First-principles data

Task: estimate the rev-vdW-DF2 result for P_Mo in the first atomic plane of stepped Mo(321).
Answer: z(P) − z(top atoms of clean surface) -0.04 Å, off-centre displacement of the phosphorus atom 0.08 Å, P–Mo NN distance 2.54 Å, Bader charge on P -0.89 e and largest shift in a host atom's position 0.13 Å

Task: estimate the rev-vdW-DF2 result for Al/Ir-terminated IrAl(110) with one outermost Al atom replaced by P.
Answer: z(P) − z(top atoms of clean surface) 0.01 Å, off-centre displacement of the phosphorus atom 0.01 Å, P–Ir NN distance 2.51 Å, Bader charge on P -0.02 e and largest shift in a host atom's position 0.12 Å